Computed values

Formula	Space group	System	Theory	Remark	Result
Hf₃Fe₈Ga	Cm, #8	Ga(Fe) (q = 0) (site 4 of 4), 36-atom simulation cell, with respect to the elemental phases	r2SCAN	doubtful	defect formation energy -0.41 eV
La₃Co(001)	Pnma, #62	film 6.5 angstroms in thickness	AM05	-	density of states within about 0.2 eV of the Fermi level 1.212 states/eV per atom
Zr₂CuS₄	I4₁/amd, #141	V(Cu) (q = 0), 28-atom simulation cell, with respect to the elemental phases	SevenNet-0 (machine-learned potential)	-	defect formation energy -0.25 eV
SrH₂O₂	Pnma, #62	-	HISS	-	theoretical widest gap near the Fermi level 6.795 eV; theoretical gap between filled and empty levels 6.795 eV
VGe2O6	C2/c	(001) surface, 7.8 Å film	r2SCAN	-	surface energy 1.40 J/m2
B2 VRu	Pm-3m	Pb substituting for Ru, 1 in 16	PBEsol	-	substitution energy 2.87 eV
Ca₂Mg₃Au₂Ga	Cm, #8	-	PBEsol	-	bulk modulus 52 GPa
MoBr₄	C2/m, #12	Cl(Br) (site 1 of 3), sublattice concentration 1/24	HSE06	-	theoretical widest gap near the Fermi level 0.640 eV; theoretical gap between filled and empty levels 0.640 eV; net spin moment of the cell 6 μB; largest spin moment on one atom 1.117 μB
Hf₂Mo₄CN₅	C2, #5	Mo(Hf) (q = 0), 36-atom supercell	rMS-RPBEl	-	density of states within about 0.4 eV of the Fermi level 0.349 states/eV per atom
Ti₂TaBi	-	(110)-cut slab, roughly 12 Å in thickness, outermost Bi sites occupied by As	HSE06	-	work function 4.13 eV
1T-ZrTe₂	-	Pb(Zr), 25% Pb-doped	MS-B86bl	-	density of states within about 0.4 eV of the Fermi level 0.513 states/eV per atom
Li₂H₆S₃O	Cm, #8	-	r2SCAN+D3(BJ)	doubtful: the cell and its end members may not have kept one structure	energy of mixing from LiH3O2 and LiH3S2 in the C2/m structure 57.62 meV/atom
LiMnPO₅	P-1, #2	Ge(P), sublattice concentration 1/4	PBEsol	-	substitution energy 3.73 eV
V₉Mo₂(110)	C2/m, #12	film 7.9 angstroms in thickness	PET-OMAD-S (machine-learned potential)	-	surface energy 2.84 J/m2
GaAl4P4As	Cm	(010) surface, 3.9 Å film	HSEsol	-	electron affinity 3.57 eV
Cu₂RhSe₄	P2/m, #10	-	PBEsol	without LO-TO splitting	top optical phonon 261 cm-1
SrZn₂InGa	I4mm, #107	V(Zn) (q = 0), 25-atom simulation cell, with respect to the elemental phases	PBEsol	-	defect formation energy 0.86 eV
ScSiSe₃	R-3, #148	freestanding sheet, 2-layer-thick film	LDA	-	ionization energy 6.34 eV
NiFe	P6₃/mmc, #194	Pt(Ni), sublattice concentration 1/18	PBEsol+DMFT	-	largest lasting moment of a d shell in the paramagnet 1.897 μB; largest instantaneous moment of a d shell 2.421 μB
In₄Ga₃AlN₈	Cmm2, #35	-	PBEsol	-	theoretical widest gap near the Fermi level 0.624 eV; theoretical gap between filled and empty levels 0.624 eV
CuGaSn₃O₈	Cm, #8	V(Sn) (q = 0) (site 1 of 2), 26-atom supercell	rev-vdW-DF2	-	density of states within about 0.4 eV of the Fermi level 0.344 states/eV per atom
Ti₄NbCN₄	R-3m, #166	V(Ti) (q = 0) (next to 3 C and 3 N), 40-atom simulation cell, with respect to the elemental phases	MACE-MPA-0 (machine-learned potential)	-	defect formation energy 4.98 eV
Ca4PbTe5	I4/mmm	(100) surface, 9.0 Å film	PBEsol	-	ionization energy 4.55 eV
Ba2TiS3Se	Immm	Cl substituting for Se, 1 in 5	HSE06	doubtful: a missing or small moment may come from starting with too little spin, or none	theoretical widest gap near the Fermi level 0.659 eV; theoretical gap between filled and empty levels 0.000 eV; net spin moment of the cell 0.000 μB; largest spin moment on one atom 0.000 μB